Crystal; Symmetry; Case; Theory; Remark; Result
amorphous oxide of Ga and Zn in the atomic ratio 1:2; -; "O atom (bonded to 4 Zn; 2.93 Å from the defect) at interstitial H (charge -1; as a hydroxyl; nearest metals Zn at 2.4 Å, Ga at 2.4 Å, Zn at 2.4 Å, Zn at 2.7 Å and Zn at 2.7 Å)"; r2SCAN; "such values missed their lab check; a learned potential made the glass; metals trap two of the electrons, and in HSE06 such forms are almost never as stable as charge +1; the sign means little, as η is near 1"; "quadrupole coupling C_Q of ¹⁷O -1.63 MHz; field-gradient asymmetry η 0.94"
excess Be atom in non-crystalline SiO2; -; charge state q = 0, arithmetic mean over cells; r2SCAN; a learned potential made the glass; "Bader charge of Be (at the start of migration) 1.75 e; net spin moment (at the start of migration) 0 μB; distance from Be to its nearest atom (at the start of migration) 1.47 Å; strain energy of the glass (at the start of migration) 8.50 eV"
beta-Ga2O3; C2/m; Li on Ga's site, on the Ga site with 4 O neighbours at a mean 1.84 Å, net spin 2 μB at charge 0 and 1 μB at charge -1; HSE06; -; "mass-weighted displacement ΔQ between the charge states (0/-1) 2.33 amu^½ Å; largest displacement of an atom between the charge states (0/-1) 0.22 Å"
elementary step AlH(CH3)2* + CuI* → AlH(CH3)2I* + Cu* on Al-terminated θ-CuAl2(001); -; -; optB88-vdW//rev-vdW-DF2; "the same calculation in rev-vdW-DF2 missed its lab check; the surface itself rearranges"; activation barrier from the separately adsorbed reactants 0.59 eV
the gas-phase dissociation RuF(CO)4⁺ → Ru(CO)4⁺ + F; -; -; ωB97M-V//ωB97X-D3(BJ); not checked against measurements; dissociation energy at 0 K 3.27 eV
hexagonal niobium disilicide; -; single-crystalline, specularity parameter p = 0, average over crystal orientations; PBEsol + a Boltzmann size-effect model; "not checked against measurements; its bulk resistivity comes from a calculation that missed its lab check"; "square-wire resistivity at 295 K (5 nm wide) 75.2 μΩ cm; square-wire resistivity at 295 K (10 nm wide) 54.6 μΩ cm; square-wire resistivity at 295 K (20 nm wide) 44.2 μΩ cm; square-wire resistivity at 295 K (50 nm wide) 38.1 μΩ cm"
wurtzite GaN with Ca on 12.5% of the cation sites and Sn on 12.5% of the cation sites; -; stress-free, one quasi-random Ga36Ca6Sn6N48 cell, single domain; r2SCAN+rVV10; not checked against measurements; "elastic constant C11 280 GPa; elastic constant C12 124 GPa; elastic constant C13 101 GPa; elastic constant C33 281 GPa; elastic constant C44 74 GPa"
hexagonal ZnO (P63mc) with F substituting for 6.25% of the O atoms (2.6×10²¹ cm⁻³); -; neutral dopants arranged periodically, fixed undoped r2SCAN cell, without spin-orbit interaction; LAK on r2SCAN geometries; the same calculation in HSE06 missed its lab check; "computed change in the band gap (undoped host with as many electrons in jellium) -0.026 eV; rise of the absorption edge (undoped host with as many electrons in jellium) 1.948 eV; optical effective mass (undoped host with as many electrons in jellium) 0.579 m_e; unscreened plasma energy (undoped host with as many electrons in jellium) 2.51 eV"
CrSi2-type tantalum digermanide; -; geometry optimized at the r²SCAN level; LAK + Boltzmann transport with a constant mean free path; the same calculation in r2SCAN missed its lab check; "ordinary weak-field Hall coefficient at 295 K (negative if electron-like) (field along a) 3.37 ×10⁻¹⁰ m³/C; ordinary weak-field Hall coefficient at 295 K (negative if electron-like) (field along c) 5.20 ×10⁻¹⁰ m³/C; ordinary weak-field Hall coefficient at 295 K (negative if electron-like) (averaged over directions) 3.98 ×10⁻¹⁰ m³/C"
amorphous InGaZnO4; -; "Zn atom (bonded to 4 O; 3.31 Å from the defect) at an O vacancy holding one H (charge -1; as H on metal; the missing O was bonded to 2 In, 1 Ga and 1 Zn; nearest metals In at 2.1 Å, Ga at 2.1 Å, Zn at 2.2 Å, In at 2.3 Å and Zn at 3.3 Å)"; HSE06 on r2SCAN geometries; "such values missed their lab check; a learned potential made the glass; it may ionize in a larger cell; metals trap two of the electrons, and in HSE06 such forms are almost never as stable as charge +1; the sign means little, as η is near 1"; quadrupole coupling C_Q of ⁶⁷Zn -18.0 MHz
α-quartz SiO2(0001) slab at a geminal hydroxyl coverage of 9.7 OH/nm²; -; etch step (*O)2SiF2 + PF5(g) → (*O)SiF3 + *OPF4 (PF5 breaking the Si-O back bond), A_cell = 1.44 nm²; transition-state theory on rev-vdW-DF2//r2SCAN+rVV10; r2SCAN+rVV10 missed its lab check on barriers; "log10 of the rate of crossing the barrier in s⁻¹ (from the gas at 1 Torr, per free site, 25 °C) -46.8; log10 of the rate of crossing the barrier in s⁻¹ (from the gas at 1 Torr, per free site, 250 °C) -27.1; log10 of the rate of crossing the barrier in s⁻¹ (from the gas at 1 Torr, per free site, 600 °C) -16.4; log10 of the rate constant of crossing the barrier in s⁻¹ (from the adsorbed state, 25 °C) -41.2; log10 of the rate constant of crossing the barrier in s⁻¹ (from the adsorbed state, 250 °C) -19.3; log10 of the rate constant of crossing the barrier in s⁻¹ (from the adsorbed state, 600 °C) -7.7"
anatase TiO2(101) covered with 10.3 F per nm²; -; ligand transfer F* + SiCl4 → Cl* + SiFCl3, which hands Cl to a top Ti atom (originally bonded to 4 O and 2 F), 1.16 nm² slab cell; rev-vdW-DF2//r2SCAN+rVV10; r2SCAN+rVV10 missed its lab check on barriers; "activation barrier (from the adsorbed state) 1.36 eV; transition-state energy (relative to the separated reactants) 1.08 eV; reverse barrier (from the adsorbed products) 1.63 eV; overall barrier (largest rise from any state to a later one, desorption included) 1.36 eV"
charge-compensated Gd/Sc co-doped polar orthorhombic HfO2 (Pca2_1) with Gd on 6.25% and Sc on 6.25% of cation sites and vacancies on 3.12% of O sites; -; stress-free cell, one SQS of composition Hf28Gd2Sc2O62, uniform +P to -P reversal, polar ↔ spacer layers; r2SCAN; not checked against measurements; "switching barrier 47.7 meV per formula unit; energy of the reversed state relative to the start, with the dopants left in place 15.8 meV per formula unit; spontaneous polarization (half the charge switched along c) 43.6 μC/cm²"
one Ca atom on free-standing graphene with a single C vacancy; -; -; rev-vdW-DF2 on r2SCAN+rVV10 geometries; not checked against measurements; barrier to pass through the sheet from where it lands 5.80 eV
an extra Na atom in porous organosilicate glass (SiCOH) with two methyl groups to three Si; -; mean over cells' lowest sites; r2SCAN+rVV10 on r2SCAN geometries; "not checked against measurements; the glass is a bond-switching model"; transition level above valence band (+1/0) 5.15 eV
W(110) (clean surface); -; "reaction AlMe3 → AlMe2* + Me* (AlMe3 = trimethylaluminium) at a full inhibitor layer of (dimethylamino)trimethylsilane (bound by SiMe3(NMe2) → SiC5H14N* + ½ H2; 2.0 per nm²), less one molecule per cell,, in-plane cell area 1.48 nm²"; r2SCAN+rVV10; -; "reacting Al-C distance at the transition state 2.53 Å; reacting Al-W distance at the transition state 2.72 Å; reacting C-W distance at the transition state 2.30 Å"
bare (-111) surface of monoclinic ZrO2; -; C atom (bonded to 3 H and N, and to Zr of the surface) of intact adsorbed HfCp(NMe2)3, surface concentration Γ = 0.75 nm⁻²; HSE06 ΔSCF on r2SCAN+rVV10 geometries; its lab check passed, but had no case like this; core-level C 1s binding energy (from the vacuum level of the adsorbate-free surface, calibrated to one measured line) 290.79 eV
(100)-oriented Si0.5Ge0.5 with every surface dimer passivated as Si–OH and Ge–H, on alternate sides of the dimer row; -; etch step (*Ge)(*GeH)(*Si)Si(OH) + H2O(g) + H2O(g) → (*Ge)(*Si)Si(OH)2 + *GeH2 + H2O(g) (H2O breaking the Si-Ge dimer bond, with a second H2O as the proton's relay), Si site with initial bond lengths Si–O 1.66 Å, Si–Si 2.36 Å, Si–Ge 2.40 and 2.46 Å, cleavage of the 2.46 Å bond, 1.22 nm² surface cell; RPBE//r2SCAN+rVV10; "r2SCAN+rVV10 missed its lab check on barriers; a higher saddle may lie on the way; one random arrangement of the alloy"; "activation barrier (from the adsorbed state) 1.36 eV; transition-state energy (relative to the separated reactants) 0.84 eV; reverse barrier (from the adsorbed products) 1.49 eV"
polar orthorhombic (Pca21) Hf0.5Zr0.5O2 with Ce on 6.25% of the cation sites; -; clamped to the polar phase's (001) plane at +1% biaxial strain, in its own lowest orientation, one quasi-random Hf15Zr15Ce2O64 cell; r2SCAN; not checked against measurements; "shortest edge of the pseudocubic cell 5.053 Å; middle edge of the pseudocubic cell 5.129 Å; longest edge of the pseudocubic cell 5.339 Å"
amorphous SiO2 (OH/Si = 1/6, modeled as Si36O75H6); -; one triplet O2 molecule, most stable site in a single supercell, center 2.93 Å from the nearest unperturbed host atom, shortest guest–host distance d(O–H) = 2.77 Å; r2SCAN on r2SCAN+rVV10 geometries; "not checked against measurements; the glass is a bond-switching model; the search can miss sites where the gas takes an electron or reacts"; solution energy (from the free gas, negative if bound) -0.06 eV
solid Ga(C7H13N)(N3)H2 (C7H13N has SMILES C1CN2CCC1CC2); -; molecular crystal, space group P21/c, 8 formula units per primitive cell, an ordered model of a disordered crystal; rev-vdW-DF2; -; "density 1.542 g/cm³; lattice constant along the unique axis 22.428 Å"
Ru(0001) (clean surface); -; "reaction C6H15O3Si* + H2 → Si(nPr)(OMe)3 + H* at a full inhibitor layer of trimethoxy(propyl)silane (bound by Si(nPr)(OMe)3 → SiC6H15O3* + ½ H2; 1.9 per nm²), in-plane cell area 1.57 nm²"; RPBE//r2SCAN+rVV10; "r2SCAN+rVV10 missed its lab check on layers' densities and losses; the reference surface relaxed to a lower form"; "reaction energy (from the separated reactants to the adsorbed products) -0.81 eV; reaction energy (from the separated reactants to the separated products) -2.16 eV; desorption energy of the gaseous product -1.35 eV"
splitting of surface-bound SiH2Br into surface-bound SiH2 and one bromine adatom on the silicon/titanium-terminated (131) face of C54 TiSi2 (a-axis shortest, c-axis longest); -; -; rev-vdW-DF2; this method missed its lab check; activation barrier from the adsorbed reactant 0.01 eV
diamond (carbon); -; vacancy paired with a vacancy, charge +1, spin 1/2, about Cs symmetry, nucleus: C with 4 C at 1.54 to 1.56 Å, 2.43 Å from the atom with the most spin, mean of 2 alike, the lower in isotropic coupling's size of 2 such; HSE06; may be spin-contaminated; "isotropic ¹³C hyperfine coupling a 21.9 MHz; axial ¹³C hyperfine coupling b (A∥ = a + 2b) 3.05 MHz; net spin on the atom (in its Voronoi cell) 0.024 electrons; net s spin on the atom (in its PAW sphere) 0.003 electrons; net p spin on the atom (in its PAW sphere) 0.015 electrons"
lone Ta adatom on pristine Si(100) (asymmetric dimers, p(2×2) periodicity); -; non-reacted adsorption configuration; HSE06+D3(BJ)//r2SCAN+rVV10; "the same calculation in r2SCAN+rVV10 missed its lab check; may include a change of the surface itself; the program warned about an electronic state"; binding energy against the free atom (positive if bound) 6.56 eV
BN; F-43m; La on B's site, neutral; r2SCAN + T-matrix; not checked against measurements; resonant phonon-scattering frequency 4.6 THz
gas-phase reaction In(nBu)Cl2 → InHCl2 + C4H8; -; C4H8: 1-butene; transition-state theory on ωB97M-V//PBE0-D3(BJ); not checked against measurements; "log10 of the high-pressure rate constant in s⁻¹ (200 °C) -8.1; log10 of the high-pressure rate constant in s⁻¹ (300 °C) -4.4; log10 of the high-pressure rate constant in s⁻¹ (400 °C) -1.8"
gaseous CoF(OH); -; name: fluoro(hydroxo)cobalt; ωB97X-D3(BJ); -; "Hirshfeld charge on the Co atom 0.60 e; Hirshfeld charge on the F atom -0.34 e; Hirshfeld charge on the hydroxo ligand -0.25 e; Hirshfeld spin population on the Co atom 2.75; Hirshfeld spin population on the F atom 0.10; Hirshfeld spin population on the hydroxo ligand 0.15"
a free-standing (0001) film of 8 cation layers cut from α (corundum, R-3c) Al2O3; -; indexed on a 4.8 × 4.8 × 13.0 Å cell, with 1 × (O replaced by 2 F) on each face per 20 Å² cell; r2SCAN+rVV10; not checked against measurements; "change from the bulk in the spacing between cation layers 1 and 2 (counted from the surface, mean of both faces) -7.1 %; change from the bulk in the spacing between cation layers 2 and 3 (counted from the surface, mean of both faces) 2.8 %; change from the bulk in the spacing between cation layers 3 and 4 (counted from the surface, mean of both faces) -0.2 %; change from the bulk in the spacing between cation layers 4 and 5 (counted from the surface, mean of both faces) -0.1 %"
amorphous Si3N4; -; reaction Si-N + H2S → Si-SH + H-N of one molecule with one Si-N bond, at one 1.82 Å bond picked for a low transition state, with the attacked Si bonded to 4 N, and the leaving N to 3 Si at angles of 90° and 134° to the bond; r2SCAN on r2SCAN+rVV10 geometries; "barely checked against measurements; a learned potential made the glass; other bonds change too; probably about 0.2 eV too low, to judge by coupled cluster on molecules; the highest of 2 saddles; the molecule is no longer intact at the start"; activation barrier (from the molecule's lowest state beside the bond) 0.41 eV
gas-phase addition pathway from OsO4 + CH4 to OsO2(CH3O)(OH); -; -; ωB97X-D3(BJ); -; "H-C distance (broken bond, in the product) 3.47 Å; H-C Mayer bond order (broken bond, in the product) 0.00; H-O distance (new bond in the product) 0.98 Å; H-O Mayer bond order (new bond in the product) 0.95; C-O distance (new bond in the product) 1.43 Å; C-O Mayer bond order (new bond in the product) 0.91"
second transition state in the aqueous cleavage of the Si-O bond of Si(OSiH3)2F-OSiH3 (a cluster model of SiO2) by water (helped by ethylenediamine); -; "3 further explicit waters, etchant at 1 mol/L, associative path; at this point: H transfer"; ωB97M-V/SMD//B3LYP-D4; -; "Si-O Wiberg bond order (bond to the leaving group) 0.47; intrinsic atomic orbital charge on the central Si 1.87 e; intrinsic atomic orbital charge on the leaving O -1.01 e"